formula	space group	case	theory	remark	result
bare β-Si3N4(0001)	-	Ta atom (in C10H29N5Ta; bonded to 5 N, and to N of the surface) of reacted Ta(NMe2)5 (split into C8H23N4Ta (on N and Si), H (on N) and C2H6N (on Si)), coverage 0.67 per nm²	r²SCAN on r²SCAN+rVV10 geometries	the surface is metastable, as it has a lower form; other products may be lower	Bader charge of Ta (ground state) 2.52 e; Bader charge of Ta (with the core hole, counting its charge) 2.18 e; adsorbate's gain of Bader electrons with the core hole (which overstates the charge transfer) 0.35
gaseous Hf(OtBu)2	-	name: bis(tert-butoxo)hafnium	binary-encounter-Bethe (BEB) theory on G0W0 levels//ωB97X-D3(BJ)	not checked against measurements	total electron-impact ionization cross section at 8 eV 1.04 Å²; total electron-impact ionization cross section at 10 eV 2.10 Å²; total electron-impact ionization cross section at 12 eV 3.40 Å²; total electron-impact ionization cross section at 15 eV 6.59 Å²; total electron-impact ionization cross section at 20 eV 13.6 Å²; total electron-impact ionization cross section at 30 eV 23.4 Å²
reaction Ir(cod)Cp(g) + 2 chd(g) → Ir(s) + 3 C6H6(g) + 7/2 C2H2(g) + 4 H2(g)	-	chd: 1,3-cyclohexadiene, cod: 1,5-cyclooctadiene	RPBE//rev-vdW-DF2	this method missed its lab check, putting depositions too far uphill	electronic reaction energy 6.17 eV; reaction free energy with each gas at 1 bar (200 °C) -0.25 eV; reaction free energy with each gas at 1 bar (300 °C) -1.34 eV; reaction free energy with each gas at 1 bar (400 °C) -2.45 eV
trinickel silicide (Ni$_{3}$Si)	Pm-3m	Pd$_{Ni}$	RPBE on r²SCAN geometries	not checked against measurements	solution energy (against bulk Pd and bulk Ni) 0.39 eV
the aqueous cleavage of the Si-O bond of Si(OH)2F-OSiH3 (a cluster model of SiO2) by OH⁻	-	6 further explicit waters, etchant at 1 mol/L, associative path	PBE0-D3(BJ)/SMD//B3LYP-D4	this method missed its lab check; in ωB97M-V/SMD it lies below a neighboring minimum, so is no barrier from that side	Gibbs energy of the second transition state relative to the separated reactants (H transfer, 25 °C) 21.1 kJ/mol; Gibbs energy of the third transition state relative to the separated reactants (2 H transfers, 25 °C) 19.1 kJ/mol
V_O near the interface of amorphous HfO$_{2}$ deposited on monolayer MoS$_{2}$	-	2.2 Å into the amorphous HfO2 from interface 2, at a site bonded to 3 Hf	HSE06+D3(BJ)	one site in one model; shallow levels aren't counted; a lower structure may be missing	stable charge across the gap of monolayer MoS2 2 e
ordered Hf$_{0.5}$Zr$_{0.5}$O$_{2}$	Pc	Ti$_{Hf}$–Sc$_{Hf}$ pair, polar orthorhombic phase, Hf and Zr in alternate (001) planes, charge 0, spin 1/2, about C1 symmetry, nucleus: O with 1 Ti at 1.86 Å, 1 Zr at 2.26 Å and 1 Hf at 2.41 Å, 2.4 Å from the atom with the most spin	HSE06 hybrid DFT	a lower, rearranged state exists	principal ¹⁷O hyperfine value (smallest in size) 0.72 MHz; principal ¹⁷O hyperfine value (middle in size) 1.50 MHz; principal ¹⁷O hyperfine value (largest in size) -80.2 MHz; core-polarization part of the isotropic ¹⁷O hyperfine coupling 23.8 MHz
fluorinated monoclinic HfO2(001), with 7.6 bridging F per nm²	-	surface Hf atom (bonded to 4 O and 2 F, and to F of the adsorbate; 1.0 Å below the adsorbate-free surface's top heavy atom) beside intact adsorbed MoF6, coverage 0.95 per nm²	r²SCAN on r²SCAN+rVV10 geometries	one of several forms of this termination; the surface is metastable, as it has a lower form; partly dissociated, with a bond stretched by over 18%; at best metastable, as a reacted form is lower	Bader charge of Hf (ground state) 2.73 e; Bader charge of Hf (with the core hole, counting its charge) 2.90 e
amorphous CaMgSi2O6	-	one H2 molecule, at one cell's bottleneck, in a ring of 1 Ca, 2 Mg, 2 Si and 5 O atoms, centred 1.73 Å from the nearest atom of the undisturbed glass, closest contact H to O 1.81 Å	r²SCAN+rVV10	not checked against measurements; a learned potential made the glass	barrier to permeation (highest point of the easiest path through the glass, relative to the free gas) 1.38 eV; barrier to diffusion (highest point of the easiest path through the glass, relative to the lowest site) 1.38 eV; zero-point correction to the barrier to permeation 0.21 eV
OH-terminated m-ZrO$_{2}$(-111) (4.5 bridging OH nm⁻²)	-	Hf atom (bonded to 4 F, and to 2 O of the surface) of intact adsorbed HfF4, coverage 0.75 per nm²	r²SCAN+rVV10	a bond of the surface opens	shortest bond length Hf-F 1.92 Å; longest bond length Hf-F 2.04 Å; shortest bond length Hf-O (to the surface) 2.14 Å; longest bond length Hf-O (to the surface) 2.17 Å; height above the adsorbate-free surface's top heavy atom 1.2 Å
IGZO (InGaZnO$_{4}$)	P2/m	W$_{In}$–N$_{O}$ pair, Ga and Zn ordered in rows, charge +1, spin 1/2, on the In site with 6 O at a mean 2.19 Å and the O site with 1 Ga and 3 In at a mean 2.15 Å, about Cs symmetry, nucleus: Zn with 4 O at 1.96 to 2.02 Å, 3.64 Å from the atom with the most spin, mean of 2 alike	HSE06 hybrid DFT	sensitive to the k-mesh	quadrupole coupling eQVzz/h of ⁶⁷Zn 5.77 MHz; field-gradient asymmetry η 0.22; net spin on the atom (in its Voronoi cell) 0.001 electrons; net s spin on the atom (in its PAW sphere) 0.001 electrons; net p spin on the atom (in its PAW sphere) 0.001 electrons
reaction Ti(N(CH3)2)3Cp(g) → TiN(s) + 21/4 C(s) + N2(g) + 23/4 CH4(g)	-	-	RPBE//rev-vdW-DF2	this method missed its lab check, putting depositions too far uphill	electronic reaction energy -5.72 eV; reaction free energy with each gas at 1 bar (200 °C) -9.69 eV; reaction free energy with each gas at 1 bar (300 °C) -10.42 eV; reaction free energy with each gas at 1 bar (400 °C) -11.12 eV